HSE predicts that MoNi3 in Pmmm has a formation energy from the elements of 0.2 eV atom⁻¹.
vdW-DF2 predicts that ordered Zr0.5Hf0.5Ga3 in P4/mmm has an average volume per atom of 19 Å3/atom.
r²SCAN predicts that Ti4ZrN4 in I4/m (-4.5% biaxial strain in the (001) plane) has a lowest zone-center optical phonon frequency (negative if imaginary) of 212.3 cm-1.
PET-MAD-S 1.6 (machine-learned potential) gives CdHgZnTe3 in P3m1 an average volume per atom of 33 Å3/atom.